Simulation summary

formula; space group; case; functional; remark; result
gaseous HfI4; -; name: hafnium tetraiodide; binary-encounter-Bethe (BEB) theory on Hartree-Fock orbitals with an ωB97M-V threshold; "not checked against measurements; Hartree-Fock's electronic state may differ from DFT's"; "electron-impact ionization rate constant (Maxwellian EEDF, Te = 2 eV) 1.2e-15 m³/s; electron-impact ionization rate constant (Maxwellian EEDF, Te = 3 eV) 8.7e-15 m³/s; electron-impact ionization rate constant (Maxwellian EEDF, Te = 5 eV) 5e-14 m³/s; electron-impact ionization rate constant (Maxwellian EEDF, Te = 10 eV) 2.2e-13 m³/s"
PrScO3 (perovskite); -; stress-free, space group Pnma, pseudocubic axes a ≤ b ≤ c; DFT-PBEsol; the same calculation in PBEsol on the r2SCAN+rVV10 structure missed its lab check; "ion-clamped dielectric constant in the a direction 4.83; high-frequency relative permittivity ε∞ in the b direction 5.07; high-frequency relative permittivity parallel to the c axis 5.07"
amorphous InGaZnO4; -; "Ga atom (bonded to 4 O; 3.95 Å from the defect) at interstitial H (charge +1; as a hydroxyl; nearest metals Ga at 2.5 Å, Ga at 2.6 Å, In at 2.6 Å, Ga at 2.9 Å and Zn at 3.1 Å)"; LAK on r2SCAN geometries; "such values missed their lab check; a learned potential made the glass"; NQCC C_Q for Ga-71 22.9 MHz
TaN (tantalum mononitride); P-62m; V_Ta–O complex, the lowest of the inequivalent Ta sites, O next to 3 Ta and 6 N, including the vacancy's formation, O taken from O2 gas, removed Ta referred to the pure element; r2SCAN+rVV10 on rescaled r2SCAN geometries; not checked against measurements; "heat of solution without zero-point correction 0.65 eV; solution energy with zero-point vibrational energy (ZPVE) evaluated at the r2SCAN level 0.71 eV"